Computed values

## 4Hb-tantalum diselenide, C atom occupying a Se lattice site (site 2 of 2), 1 out of 24
MS-PBEl results
remark: doubtful: it includes the strain energy of another functional's geometry
ΔE_sub: 2.53 eV

## InGaPAs (P-4m2), Sb substituting for P (next to 4 In), 1 in 8
r²SCAN results
ΔE_sub: 0.77 eV

## triclinic C8 Hf1 Mo4 Ti3 (P-1, #2), Si atom occupying a C lattice site (site 2 of 3), 1 out of 24
HSE06 results
remark: doubtful: the cell isn't fully relaxed
ΔE_sub: 2.70 eV

## triclinic Pd5 Se2 (P-1, #2), I atom occupying a Se lattice site, 1 out of 8
HSE06 results
remark: doubtful: it includes the strain energy of another functional's geometry
ΔE_sub: 1.11 eV

## monoclinic As3 Ga1 In3 Sb1 (Pm, #6), Cd atom occupying an In lattice site (next to 2 As and 2 Sb), 1 out of 12
SOGGA results
ΔE_sub: 0.52 eV

## stannite copper cadmium germanium selenide (I-42m, #121), Mg atom occupying a Cu lattice site, 1 out of 8
PBEsol results
ΔE_sub: -1.17 eV

## hexagonal Hf6 In2 Pd1 (P-62m, #189), Cd atom occupying an In lattice site, 1 out of 6
LDA results
remark: doubtful: it includes the strain energy of another functional's geometry
ΔE_sub: 0.71 eV

## trigonal As2 Ge2 Te5 (P-3m1, #164), Bi atom occupying an As lattice site, 1 out of 8
PET-OMAD-S (machine-learned potential) results
remark: doubtful: it includes the strain energy of another functional's geometry
ΔE_sub: -0.32 eV

## tetragonal Ga3 La1 Ni1 (I4mm, #107), Y atom occupying a La lattice site, 1 out of 5
HSE06 results
ΔE_sub: 0.23 eV

## h-ScRuSi, Sn atom occupying a Si lattice site (9-fold site), 1 out of 9
r²SCAN results
ΔE_sub: 1.20 eV

## β-beryllium oxide, Ru atom occupying a Be lattice site, 1 out of 16
HSE06 results
ΔE_sub: 8.92 eV

## hexagonal La2 Pt3 Sn1 (P6_3/mmc, #194), Sb atom occupying a Sn lattice site, 1 out of 6
HSE06 results
remark: doubtful: it includes the strain energy of another functional's geometry
ΔE_sub: -0.80 eV

## B2 IrAl, Bi atom occupying an Al lattice site, 1 out of 16
MACE-MPA-0 (machine-learned potential) results
ΔE_sub: 5.28 eV

## orthorhombic Cr1 Se4 Sn1 Zn1 (Imma, #74), Ga atom occupying a Sn lattice site, 1 out of 4
HSE06 results
ΔE_sub: -0.91 eV

## triclinic N3 Zr4 (P-1, #2), Hf atom occupying a Zr lattice site (5-fold site), 1 out of 16
PET-OMAD-S (machine-learned potential) results
ΔE_sub: 0.09 eV

## orthorhombic Pt5 Rh6 Ta1 (Cmmm, #65), Ag atom occupying a Pt lattice site (site 2 of 3), 1 out of 15
PET-OMat-S (machine-learned potential) results
ΔE_sub: 1.29 eV

## V7Al (R-3m), Tl substituting for Al, 1 in 4
PBEsol results
ΔE_sub: 1.53 eV

## trigonal Ag7 Au3 Zn1 (P3, #143), Li atom occupying an Au lattice site, 1 out of 9
PET-OMAD-S (machine-learned potential) results
ΔE_sub: -0.56 eV

## Ni3Sn-type Ni3In, W atom occupying a Ni lattice site, 1 out of 18
MACE-MPA-0 (machine-learned potential) results
ΔE_sub: 0.77 eV

## tetragonal Fe2 N1 Ni1 Pt1 (P4/mmm, #123), Co atom occupying a Ni lattice site, 1 out of 6
MACE-MPA-0 (machine-learned potential) results
ΔE_sub: -0.04 eV

## 1T-titanium disulfide (P-3m1, #164), Pd atom occupying a Ti lattice site, 1 out of 9
PET-OMat-S (machine-learned potential) results
remark: doubtful: it includes the strain energy of another functional's geometry
ΔE_sub: 3.72 eV

## CuAl2-type AgIn2, Cu atom occupying an Ag lattice site, 1 out of 8
PBEsol results
ΔE_sub: 0.18 eV

## monoclinic Ag1 Co4 Ir3 (P2/m, #10), Mn atom occupying a Co lattice site (site 1 of 3), 1 out of 16
MACE-MPA-0 (machine-learned potential) results
ΔE_sub: -0.55 eV

## rhombohedral Al4C3 (R-3m), Cu substituting for Al (site 2 of 2), 1 in 16
PBEsol results
ΔE_sub: 2.94 eV